With GGA-PBE, we obtain for a neutral aluminum-on-gallium antisite defect (site 2 of 2) in trigonal Ga2AlAs3 [P3m1, #156] (24-atom supercell, referenced to the pure elements) a formation enthalpy of -0.27 eV.
With LDA, we obtain for the (001) surface of CoPdSi2 [P21] (4.6 Å film) a WF of 4.92 eV.
With MACE-MPA-0 (machine-learned potential), we obtain for the monoclinic Na4PdPtAs4(100) surface [C2/m, #12] (film thickness 20.4 Å) an E_surf of 0.27 J/m².
Calculations on triclinic TiSnSe4O12 [P-1, #2] with GGA-PBEsol yield a calculated energy gap of 2.65 eV.
With RPBE, we obtain for MnS [R-3m] a calculated largest eigenvalue gap in the neighborhood of the Fermi level of 0.718 eV and a calculated energy separation between the highest filled and lowest empty states of 0.718 eV.
Calculations on trigonal Ba2SrZr3O9 [P-3m1, #164] with AM05 (remark: doubtful: it includes the strain energy of another functional's geometry) yield a formation energy from the elements of -3.24 eV atom⁻¹.
With HSE06@PBE, we obtain for a freestanding sheet of rhombohedral ordered InSe0.5S0.5 [R3m, #160] (4 layers thick) a calculated energy gap of 1.36 eV.
With r²SCAN, we obtain for trigonal In3AlGa2P3As3 [P31m, #157] a me* of 0.10 m_e.
With GGA-PBE, we obtain for the (11-20) surface of In2NP [P3m1] (5.8 Å film) an electron affinity (EA) of 4.61 eV.
With GGA-PBEsol, we obtain for Hf2Zr4TiNbO16 [Imm2] (remark: doubtful) a DOS near EF (about ±0.4 eV) of 0.222 states/eV per atom and a spin polarization around the Fermi energy of 22.07 %.
Calculations on the (001) surface of LaYO3 [C2/m] (5.7 Å film) with HSE06 yield an electron affinity (EA) of 1.22 eV.
Calculations on the (001) surface of ZnSnO3 [C2/m] (5.9 Å film) with GGA-PBEsol yield an ionization potential of 7.63 eV.
With PBE+D3(BJ), we obtain for a freestanding sheet of trigonal Cd2PCl [P3m1, #156] (2 layers thick) an average nearest-neighbour interatomic distance of 2.547 Å, a geometric thickness (center to center of the outermost atoms) of 10.67 Å and a mean interlayer d-spacing of 6.879 Å.
With GGA-PBE, we obtain for trigonal LiAgI2O6 [P3, #143] an average ε∞ of 3.872, a directionally averaged long-wavelength refractive index of 1.968 and an optical birefringence (extraordinary minus ordinary) of -0.189.
Calculations on beta-silicon nitride with GFN1-xTB (tight binding) yield a calculated largest eigenvalue gap in the neighborhood of the Fermi level of 4.864 eV and a calculated energy separation between the highest filled and lowest empty states of 4.864 eV. Measurements on Si3N4 (amorphous) find a band gap of 5.0 eV (298 K).
Calculations on Lu2NbVO8 [I-4] with HSE06+D3(BJ) yield a calculated largest eigenvalue gap in the neighborhood of the Fermi level of 4.327 eV and a calculated energy separation between the highest filled and lowest empty states of 4.327 eV.
With r²SCAN, we obtain for BaSrTe4O12 [Amm2] a V/N of 14.4 Å^3/atom.
Calculations on the (010) surface of WMo2 [Fmmm] (11.1 Å film) with GGA-PBEsol yield an E_surf of 3.28 J/m².
With GGA-PBE, we obtain for trigonal MnZnOTe [P3m1, #156] a DOS near EF (about ±0.2 eV) of 0.074 states/eV per atom, a spin polarization around the Fermi energy of 53.86 % and a maximum spin magnetic moment on a single atom of 4.434 μ_B.
Calculations on monoclinic Ni3Sn2Sb2 [C2/m, #12] (at a (001) biaxial strain of -1%, indices referred to the ordered structure's axes) with GGA-PBE yield a lattice parameter a of 12.22 Å, a cell parameter along the b axis of 4.054 Å and a c lattice constant of 5.355 Å.
With GGA-PBEsol, we obtain for a (001)-oriented slab of iron (about 9 Å thick, with cobalt in place of the outermost iron) a WF of 4.09 eV.
With r²SCAN+rVV10, we obtain for a freestanding sheet of rhombohedral Y2GeI2 [R-3m, #166] (3 layers thick) an electron affinity (EA) of 4.33 eV.
Calculations on a manganese dopant on a nickel site (site 3 of 3) in trigonal CuNiS2 [P3m1, #156] (1 out of 9) with GGA-PBE yield a DOS near EF (about ±0.4 eV) of 0.482 states/eV per atom, a spin polarization around the Fermi energy of 7.55 % and a maximum spin magnetic moment on a single atom of 3.465 μ_B.
Calculations on a tungsten dopant on a niobium site (site 2 of 2) in trigonal Ta2NbVN4 [P3m1, #156] (25% W doping) with GGA-PBE yield a DOS near EF (about ±0.4 eV) of 0.310 states/eV per atom.